Simulation summary

At the PBEsol level, the (10-10) surface of Y2PdAs2 (P63mc) (11.0 Å film) shows a density of states within about 0.2 eV of the Fermi level of 0.397 states/eV per atom.

At the PBEsol level, a Tl-on-Cd substitution (site 4 of 4) in ordered Cd0.5Zn0.5S0.125Se0.875 (Pm) (1 in 8) (remark: doubtful) shows a net spin moment of the cell of 0.259 μB and a largest spin moment on one atom of 0.048 μB.

According to optB86b-vdW, a neutral Ge-site vacancy (next to 2 C) in Ge2C (P21) (24-atom cell, Ge-rich) (remark: doubtful: it includes the strain energy of another functional's geometry) has a formation energy of 1.0 eV.

According to PBEsol, a neutral Sb-site vacancy (site 2 of 3) in Ga6AsSb5 (R3) (24-atom cell, from the pure elements) has a formation energy of 2.4 eV.

According to HSE12, the (101) surface plane of CuAlSe2 (P42/m) (16.7 Å film) (remark: doubtful: it includes the strain energy of another functional's geometry) has a surface energy of 0.4 J/m².

According to GAM, neutral Te on the Si site in Sc8Si3Te4Se (R-3m) (32-atom cell) has a density of states within about 0.4 eV of the Fermi level of 0.415 states/eV per atom.

According to r²SCAN+D4, the (010) surface plane of ordered Cd0.75Hg0.25S0.75Se0.25 (Cm) (4.2 Å film) has a theoretical smallest direct gap of 2.401 eV.

According to rVV10, a neutral S-site vacancy (site 2 of 3) in Hf3Sn2S3Se7 (P3m1) (45-atom cell, from the pure elements) (remark: doubtful) has a formation energy of 4.1 eV.

At the HSE06 level, a (11-20)-cut slab of Rb3HCl2 (about 9 Å thick ({110} on the underlying cubic axes), with K for the outermost Rb) shows an electron affinity of 0.9 eV.

According to PBEsol, a Se-on-Sb substitution in ZnSiSb2 (I-42d) (1 in 32) (remark: doubtful) has a substitution energy of 0.1 eV.

According to r²SCAN+rVV10, a neutral Ni-site vacancy (site 4 of 5) in Mn3FeNi12 (Cmmm) (32-atom cell, from the pure elements) has a formation energy of 2.2 eV.

At the HSE06 level, Co2Pt4Ni3 (C2/m) shows a net magnetic moment of 1.0 μB per atom.